compound; space group; case; theory; Sn isomer shift δ (vs. CaSnO3 or SnO2) [mm/s]; quadrupole splitting ΔE_Q of Sn [mm/s]; principal EFG component V_zz at the Sn site [×10²¹ V/m²]; asymmetry parameter of the electric field gradient at Sn
HgSnGeO5; C2/c; 119Sn Mössbauer spectrum; r2SCAN meta-GGA; -0.01; 0.53; -6.17; 0.46
YPd4Sn12; Im-3; 119Sn Mössbauer spectrum; r2SCAN meta-GGA; 2.24; 0.78; -8.29; 0.93
ZnSn2Br6; C2/c; 119Sn Mössbauer spectrum; r2SCAN+rVV10; 3.82; 0.73; -8.80; 0.15
Au8Al2Sn; C2/m; 119Sn Mössbauer spectrum; r2SCAN meta-GGA; 2.34; 0.66; -7.32; 0.70